[r²SCAN] Pd4TiSc [Cmcm]: Im ε_inter at ħω = 0.5 eV = 46, Im ε_inter at ħω = 0.75 eV = 44, Im ε_inter at ħω = 1 eV = 34, Im ε_inter at ħω = 1.25 eV = 26, Im ε_inter at ħω = 1.5 eV = 23, Im ε_inter at ħω = 2 eV = 23
[r²SCAN] RuMnBaAs2 [I-4m2], 99Ru Mössbauer spectrum: chemical isomer shift of Ru relative to ruthenium metal = -0.47 mm/s, signed quadrupole coupling constant (QCC) of Ru = -0.04 mm/s, Ru-site V_zz = -0.46 ×10²¹ V/m², quadrupole asymmetry parameter for ruthenium = 0.00
[r²SCAN] AuYSi [Pmmm]: mean interband ε″ (800–2500 nm) = 17
[r2SCAN+U] Fe2MnLi6O6 [C2/m]: site-projected magnetic moment of Mn = -4.17 μB, site-projected magnetic moment of Fe = 3.41 μB
[r²SCAN] ZnRhZr6 [R-3]: stiffness matrix element C11 = 157 GPa, stiffness matrix element C12 = 59.8 GPa, stiffness matrix element C13 = 83.3 GPa, stiffness matrix element C33 = 180 GPa, stiffness matrix element C44 = 25.5 GPa, stiffness matrix element C14 = 12.1 GPa
[r²SCAN] PaCuPb2S5 [Cmc2_1]: electron m* (∥ a) = 3.7 m_0, conduction-band effective mass along c = 14 m_0, effective mass of electrons along the crystallographic b axis = 44 m_0
[r²SCAN] VPt8 [I4/mmm]: mean atomic volume = 15.0 Å³/atom
[r²SCAN] Rh3La4Si [Pmm2]: stiffness matrix element C11 = 103 GPa, stiffness matrix element C12 = 56.3 GPa, stiffness matrix element C13 = 70.8 GPa, stiffness matrix element C22 = 96.1 GPa, stiffness matrix element C23 = 64.7 GPa, stiffness matrix element C33 = 71.9 GPa
[r²SCAN] AuTiZr2 [P4_2/mmc]: average Bader charge of Zr = 0.80 e, average Bader charge of Ti = 0.79 e, average Bader charge of Au = -2.39 e
[r2SCAN+U] MgFe4P4O16 [P-1]: Mg-site V_zz = -1.53 ×10²¹ V/m², quadrupole asymmetry parameter for magnesium = 0.50, magnitude of the Mg quadrupole coupling constant = 7.35 MHz, highest zero-field quadrupole resonance frequency of the Mg nuclei = 2.11 MHz
[r²SCAN] Pt2Y5Sb [I4/mcm]: shear modulus = 26.3 GPa, tensile modulus = 70.4 GPa, Poisson ratio = 0.34, D_calc = 7.73 g cm⁻³, bulk modulus of elasticity = 73.3 GPa, elastic anisotropy (universal index) = 1.4
[r2SCAN+rVV10] C4H5N3S [P-1]: stiffness matrix element C45 = 0.5 GPa, stiffness matrix element C46 = 0.5 GPa, stiffness matrix element C56 = 1.1 GPa
[r²SCAN] BiAg3Mg4 [R-3m]: average Bader charge of Mg = 1.54 e, average Bader charge of Ag = -1.47 e, average Bader charge of Bi = -1.75 e
[HSE] CmAtO5 [C2/c]: theoretical VBM–CBM gap = 0.73 eV
[r2SCAN+rVV10] Pu2YNa3Te6 [C2/m]: energy above the hull (EAH) = 0.0 meV per atom, cohesive energy of the solid = 3.95 eV atom⁻¹, D_calc = 6.10 g cm⁻³, ΔH_f (incl. SOC) = -1.416 eV atom⁻¹
[r²SCAN] Zr5Ge4 [Pnma]: heat of formation = -0.92 eV atom⁻¹